| formula | symmetry | functional | volumetric mass density [g/cm³] | energy relative to competing phases [meV/atom] | atomization energy per atom [eV per atom] |
|---|---|---|---|---|---|
| silver niobium molybdenum oxide (AgNbMoO6) | P21 | r2SCAN meta-GGA | 5.66 | 25 | 5.63 |
| mercury(I) tungstate | C2/c | r2SCAN+rVV10 | 9.62 | 10 | 4.55 |